Compound, Theory, Remark, Result
tin selenide (100) [Pnma] on a germanium(111) [Fd-3m] substrate, r2SCAN+rVV10, -, work of separation 0.849 J/m²; shortest interatomic distance across the interface 2.47 Å; potential step due to the interface dipole -0.965 eV
"aluminum(110) [Fm-3m] on an In6WO12(11-20) [R-3] substrate, coincidence cell 3", r2SCAN+rVV10, this method failed a lab check: work of separation, work of separation 2.01 J/m²
LaCd(100) [Pm-3m] on a ditantalum silicide (101) [I4/mcm] substrate, r2SCAN+rVV10, -, work of separation 2.79 J/m²; shortest interatomic distance across the interface 2.79 Å; work function difference (LaCd minus Ta2Si) -1.17 eV
AlGaAs2(100) [P-4m2] [zincblende (110)] on a Na3AgO2(112) [Ibam] substrate, r2SCAN+rVV10, -, work of separation 1.52 J/m²; shortest interatomic distance across the interface 1.74 Å; potential step due to the interface dipole 2.41 eV
nickel monoboride (111) [Cmcm] on a Bi4O7(110) [P-1] substrate, r2SCAN+rVV10, this method failed a lab check: work of separation, work of separation 2.36 J/m²
strontium carbonate (100) [Pnma] on a gallium oxide (0001) [R-3c] substrate, r2SCAN+rVV10, -, work of separation 1.03 J/m²; shortest interatomic distance across the interface 2.06 Å; potential step due to the interface dipole -0.128 eV
gallium arsenide (110) [F-43m] on a germanium(110) [Fd-3m] substrate, r2SCAN+rVV10, -, work of separation 2.10 J/m²; shortest interatomic distance across the interface 2.44 Å; potential step due to the interface dipole -0.143 eV
MnPd(001) [P4/mmm] on a SrNbO3(010) [Pnma] substrate, r2SCAN+rVV10, -, work of separation 2.28 J/m²; shortest interatomic distance across the interface 2.05 Å; work function difference (MnPd minus SrNbO3) 2.39 eV
"Cmc21 K2Se3(100) on R-3m NaHoS2(0001), fit 2", r2SCAN+rVV10, -, work of separation 0.228 J/m²; shortest interatomic distance across the interface 2.85 Å; potential step due to the interface dipole 1.08 eV
"potassium sulfide (110) [Fm-3m] on a silicon(100) [Fd-3m] substrate, coincidence cell 4", r2SCAN+rVV10, -, work of separation 1.10 J/m²; shortest interatomic distance across the interface 2.18 Å; potential step due to the interface dipole -2.57 eV
LaCd(100) [Pm-3m] on an indium nitride (10-10) [P63mc] substrate, r2SCAN+rVV10, this method failed a lab check: work of separation, work of separation 2.69 J/m²
Rb2PtC2(10-10) [P-3m1] on a lanthanum oxide (01-11) [P-3m1] substrate, r2SCAN+rVV10, -, work of separation 0.275 J/m²; shortest interatomic distance across the interface 2.76 Å; potential step due to the interface dipole -0.759 eV
Pm-3m MgPd(110) on Im-3m W(110), r2SCAN+rVV10, -, work of separation 3.93 J/m²; shortest interatomic distance across the interface 2.74 Å; work function difference (MgPd minus W) -0.752 eV
cadmium fluoride (110) [Fm-3m] on a scandium(III) selenide (001) [Fddd] substrate, r2SCAN+rVV10, -, work of separation 1.25 J/m²; shortest interatomic distance across the interface 2.05 Å; potential step due to the interface dipole -1.31 eV
rubidium hydride (100) [Fm-3m] on a sodium bromide (100) [Fm-3m] substrate, r2SCAN+rVV10, -, work of separation 0.340 J/m²; shortest interatomic distance across the interface 2.97 Å; potential step due to the interface dipole -1.63 eV
AgYTe2(100) [P-421m] on a boron arsenate (100) [I-4] substrate, r2SCAN+rVV10, -, work of separation 0.803 J/m²; shortest interatomic distance across the interface 2.18 Å; potential step due to the interface dipole -0.406 eV